At the r2SCAN+rVV10 level, the reaction N-SiH2I* + NH3 → N-SiH2(NH2)* + HI (co-reactant's ligand exchange; following N-H* + SiH2I2 → N-SiH2I* + HI; the grafted Si is bonded to one NH of the surface) on β-Si3N4(0001) with 6.0 NH2 and 6.0 NH per nm² (1.50 nm² cell) (remark: this method missed its lab check on barriers) shows an activation barrier (from the adsorbed state) of 0.39 eV, a transition-state energy (relative to the separated reactants) of 0.06 eV, a reverse barrier (from the adsorbed products) of 0.64 eV and an overall barrier (largest rise from any state to a later one, desorption included) of 1.08 eV.
At the optB88-vdW//r2SCAN+rVV10 level, the reaction Si-H* + MoO2Cl2 → Si-(MoO2Cl2·H)* on H/Si(100)-(2×1) at one H per dimer atom (1.18 nm² of surface per supercell) (remark: r2SCAN+rVV10 missed its lab check on barriers; a lower, reacted state exists) shows an activation barrier (from the adsorbed state) of 0.69 eV.